Computed values

ordered Hf₀.₄Ti₀.₆N [R3̄m] / r²SCAN / magnetic moment: 0.00 μ_B/atom
Pt₂S₃ [C2/m] / r²SCAN+D4 / G-modulus: 25 GPa / elastic modulus: 65 GPa
Ru3Al2Ge [Cmmm], (100) surface / r²SCAN / surface energy per unit area: 2.18 J m⁻²
V2MnCo3Ga2 [Pn-3m], (210) surface / r²SCAN / surface energy per unit area: 2.50 J m⁻²
Ta₈W [I4/mmm], (110) surface / GGA-PBEsol / vacuum work function: 4.84 eV
Ba₂MnTiO₅ [Ima2] / r²SCAN+U / formation energy from the elements: -2.96 eV per atom
Y₂ZnO₄ [C2/m] / r²SCAN / formation energy from the elements: -3.17 eV per atom
Zr5Sb3As [P63/mcm] / r²SCAN / bulk modulus B: 118 GPa
Zr₃AlO [Pm3̄m], (111) surface / r²SCAN+rVV10 / surface energy per unit area: 1.68 J m⁻²
AgScSe₂ [R3m] / HSE / calculated band gap: 1.67 eV
Y₅InTe₄ [Immm] / r²SCAN+rVV10 / bulk modulus B: 63 GPa
PtSO₄ [C2/c] / r²SCAN / formation energy from the elements: -0.96 eV per atom